First-principles data

Calculations on an F atom (bonded to Al of the surface; F-surface Al 1.67 Å; one of 2 alike) of reacted NF3 (split into N (on N) and 3 × F (on Al)) on clean (10-10) surface of AlN (surface coverage 1.08 nm⁻²) with PBEsol ΔSCF on r2SCAN+rVV10 geometries (remark: its lab check passed, but had no case like this; other products may be lower) yield a core-level F 1s binding energy (from the vacuum level of the adsorbate-free surface, calibrated to one measured line) of 689.02 eV.

With PBEsol ΔSCF on r2SCAN+rVV10 geometries, we obtain for an F atom (bonded to Si of the surface; one of 3 alike) of reacted SF4 (split into FS (on Si) and 3 × F (on Si)) on p(2×2) asymmetric-dimer reconstruction of clean Si(100) (surface coverage 0.85 nm⁻²) (remark: its lab check passed, but had no case like this; other products may be lower) a core-level F 1s binding energy (from the vacuum level of the adsorbate-free surface, calibrated to one measured line) of 690.32 eV.

With PBEsol ΔSCF on r2SCAN+rVV10 geometries, we obtain for an F atom (in F4Mo; bonded to Mo) of reacted MoF6 (split into F4Mo (on W) and 2 × F (on W)) on bare W(110) (coverage 0.88 per nm²) (remark: its lab check passed, but had no case like this; other products may be lower) a core-level F 1s binding energy (from the Fermi level, calibrated to one measured line) of 683.78 eV.

With r2SCAN ΔSCF on r2SCAN+rVV10 geometries, we obtain for an F atom (bonded to Al, and to Cu of the surface) of intact adsorbed AlMe2F on clean Cu(111) surface (surface coverage 1.14 nm⁻²) (remark: its lab check passed, but had no case like this) a core-level F 1s binding energy (from the Fermi level, calibrated to one measured line) of 684.19 eV.

Calculations on an F atom (in F5H5HfN3W; bonded to W) of the adsorbed product of the step Hf-N-H* + WF6 → Hf-N-WF5* + HF (earlier: HfCl4 binds at N-H and loses Cl as HCl, then NH3 replaces the grafted group's Cl with NH2, releasing HCl (three times)) on β-Si3N4(0001) with 6.0 NH2 and 6.0 NH per nm² (coverage 0.67 per nm²) with r2SCAN ΔSCF on r2SCAN+rVV10 geometries (remark: its lab check passed, but had no case like this; the product may have lower forms) yield a core-level F 1s binding energy (from the vacuum level of the adsorbate-free surface, calibrated to one measured line) of 687.61 eV.

With PBEsol ΔSCF on r2SCAN+rVV10 geometries, we obtain for an F atom (bonded to Cl; F-Cl 1.61 Å) of gaseous chlorine trifluoride (ClF3) (single molecule in vacuum) a core-level F 1s binding energy (from the vacuum level, calibrated to one measured line) of 694.64 eV and a core-level F 1s binding-energy shift (relative to F bonded to H in gaseous HF) of 0.33 eV.

Calculations on an F atom (bonded to Si of the surface) of reacted F2 (split into FHO (with OH from the slab, with no bond to the surface) and F (on Si)) on α-quartz SiO2(0001) with 9.7 geminal silanols per nm² (coverage 0.70 per nm²) with r2SCAN ΔSCF on r2SCAN+rVV10 geometries (remark: its lab check passed, but had no case like this; other products may be lower) yield a core-level F 1s binding energy (from the vacuum level of the adsorbate-free surface, calibrated to one measured line) of 692.62 eV.

Calculations on an F atom (in C5HF6O2; bonded to C; one of 6 alike) of reacted hexafluoroacetylacetone (enol) (split into C5HF6O2 (on Ti) and H (on O)) on clean anatase-TiO2(101) slab (surface coverage 0.86 nm⁻²) with HSE06 ΔSCF on r2SCAN+rVV10 geometries (remark: its lab check passed, but had no case like this; other products may be lower) yield a core-level F 1s binding energy (from the vacuum level of the adsorbate-free surface, calibrated to one measured line) of 693.48 eV.

With r2SCAN ΔSCF on r2SCAN+rVV10 geometries, we obtain for an F atom (bonded to C, and to Mo of the surface; one of 3 alike) of intact adsorbed hexafluorobutadiene on Mo(110), with half a layer of O in threefold hollows (2×1) (coverage 0.89 per nm²) (remark: its lab check passed, but had no case like this; a bond of the surface opens) a core-level F 1s binding energy (from the Fermi level, calibrated to one measured line) of 685.91 eV.

Calculations on an added F atom (bonded to 1 Si at 1.64 Å; 1.5 Å into the Si from the interface) at a regular Si-Si bond with added 2 F (charge 0; 1.3 Å into the Si from the interface) in a stack of SiO2/Si(001) structure after nitridation with PBEsol ΔSCF on HSE06 geometries (remark: atoms' shifts narrowly missed their lab check; one small model of the interface) yield a core-level F 1s binding energy (from the valence band maximum of Si, calibrated to one measured line) of 685.61 eV.

Calculations on an F atom (bonded to Br; accepting 2 H bonds from O; one of 3 alike) of intact adsorbed BrF3 on hydroxylated α-Al2O3(0001) surface with 15.3 bridging OH groups per nm² (surface coverage 0.73 nm⁻²) with r2SCAN ΔSCF on r2SCAN+rVV10 geometries (remark: its lab check passed, but had no case like this; less sure, as electrons probably drifted into a level that the hole pulls down) yield a core-level F 1s binding energy (from the vacuum level of the adsorbate-free surface, calibrated to one measured line) of 689.19 eV.

With PBEsol ΔSCF on r2SCAN+rVV10 geometries, we obtain for an F atom (bonded to 3 Ru of the surface) of adsorbed atomic F on clean Ru(0001) surface (surface coverage 0.99 nm⁻²) (remark: its lab check passed, but had no case like this) a core-level F 1s binding energy (from the Fermi level, calibrated to one measured line) of 683.30 eV.